Computed values

formula; space group; method; electrons per atom (filled shells, F 2p); band centre from the valence band top (filled shells, F 2p) [eV]
BaMgSbF; P4/nmm; r2SCAN+rVV10; 5.7; -5.47